r²SCAN predicts that an O atom (bonded to 1 In, 1 Ga and 2 Zn at 1.86 to 2.19 Å) in a-In–Ga–Zn–O with cation ratio In:Ga:Zn = 2:1:2 (quenched structure 3, no defects) (remark: such values missed their lab check; a learned potential made the glass) has a ¹⁷O quadrupolar coupling constant C_Q of 2.72 MHz and an EFG asymmetry parameter η of 0.46.
LAK ΔSCF on r²SCAN geometries gives a Ga atom (neighbours O at 1.84, 1.87 and 1.89 Å; H at 1.60 Å; nearest metal Zn at 2.72 Å; 1.6 Å from the defect) at interstitial H (charge -1; as H on metal; nearest metals Ga at 1.6 Å, Zn at 1.8 Å, Zn at 2.9 Å, Ga at 3.1 Å and Zn at 3.5 Å) in amorphous-phase InGaZnO$_4$ (remark: not checked against measurements; a learned potential made the glass; usually not the lowest form at this charge; includes a lasting rearrangement of the glass; without the cell's charged background, about 0.2 eV higher per unit of positive charge) a ΔBE(Ga 2p) relative to the Ga mean in the defect-free film of 0.11 eV.
rev-vdW-DF2 predicts that NiI adsorbed on the (010) surface of NiSi with mixed Ni/Si termination (lattice parameters b < a < c) has a q$_{ads}$ (Bader) of -0.53 e, a ΔΦ upon adsorption (1 adsorbate per 1.16 nm²) of -0.04 eV and a highest harmonic vibrational frequency of the adsorbate of 266 cm^-1.
r²SCAN gives the bcc Mo(110) / P63/mmc Al3Ir(11-20) junction (listed from the bottom up, matched at 9:1 surface cells, strained by up to 2.8%, close-packed rows parallel) (remark: an idealized interface) an interplanar distance across the Mo/Al$_3$Ir interface (Mo lower, Al$_3$Ir upper) of 2.24 Å, a closest Mo–Al contact across the lower Mo/upper Al$_3$Ir interface of 2.60 Å and a closest Mo–Ir contact across the lower Mo/upper Al$_3$Ir interface of 2.77 Å.
LAK on r²SCAN geometries gives an O atom (bonded to 2 In and 2 Zn at 1.96 to 2.23 Å) in amorphous In-Ga-Zn oxide (In:Ga:Zn = 2:2:1) (defect-free, quenched sample 5) (remark: such values missed their lab check; a learned potential made the glass) a ¹⁷O quadrupolar coupling constant C_Q of -1.91 MHz.
HSE06 ΔSCF on r²SCAN+rVV10 geometries predicts that an F atom (bonded to Al of the surface) of reacted SiF4 (split into F3Si (on Al and N) and F (on Al)) on bare AlN(10-10) (coverage 1.08 per nm²) (remark: not checked against measurements; other products may be lower) has a F 1s binding energy shift relative to F bonded to Si in gas-phase SiF$_4$ of -4.69 eV.
r²SCAN+rVV10 on rescaled PBEsol geometries gives the (5 5 $\bar{2}$) facet of Mo [Im$\bar{3}$m] (miscut from (110), without reconstruction) (remark: not checked against measurements) a specific surface energy of 3.59 J/m^2.
r²SCAN predicts that the Si vacancy at the C core of the Frank partial of vacancy type in SiC [P6$_3$mc] (4H polytype, b = 1/4[0001], ξ along ⟨11-20⟩, faulted (0001) plane, lowest-energy core among those searched, 12.3 Å line length per defect) (remark: a neighbour fills the vacancy at the core or in the bulk) has a distance r from the core center, most stable site, charge state 0 of 0.2 Å.